According to vdW-DF, a Ge$_\text{Ta}$ center in 2Ha-tantalum diselenide (1-in-8 replacement) (remark: doubtful: the cells may differ in a second way, such as a distortion that only some of them made, so their differences needn't come from the stated change) has a density of states within about 0.4 eV of the Fermi level of 0.627 states/eV per atom.
At the DFT-r2SCAN level, the (110) Fe$_3$GaAl$_2$ surface (P4/mmm) (slab thickness = 8.1 Å) shows a density of states within about 0.2 eV of the Fermi level of 0.564 states/eV per atom, a spin polarisation near the Fermi level of -27.12 % and a largest spin moment on one atom of 2.625 μB.
According to r²SCAN+D3(BJ), an As$_\text{Bi}$ center in YBiO$_3$ (C2/c) (1-in-8 replacement) has a substitution energy of -0.05 eV.
At the HSE12s+SOC level, the (110) Ga$_2$AsBi surface (I$\bar{4}$2d) (slab thickness = 6.4 Å) shows an electron affinity of 4.42 eV.
According to DFT-HSE06, Ir$_4$Ru$_5$ (I4/mmm) has a density of states within about 0.4 eV of the Fermi level of 0.714 states/eV per atom.
According to DFT-HSE06, Rb$_3$NbSe$_2$Te$_2$ (Fmm2) has a shear modulus (Hill average) of 4.88 GPa, a Young's modulus (Hill average) of 12.91 GPa, a Poisson's ratio (Hill average) of 0.323, a longitudinal speed of sound in a polycrystal of 2.205 km/s, a transverse speed of sound in a polycrystal of 1.127 km/s and an elastic Debye temperature of 108.8 K.
According to DFT-PBEsol, the (11$\bar{2}$0) RuPt surface (R$\bar{3}$m) (slab thickness = 8.1 Å) has a work function of 5.06 eV.
At the r²SCAN+rVV10 level, Ta2Pd9Ni (P4/mmm) shows a density of states within about 0.4 eV of the Fermi level of 0.352 states/eV per atom, a spin polarisation near the Fermi level of -36.41 % and a largest spin moment on one atom of 1.182 μB.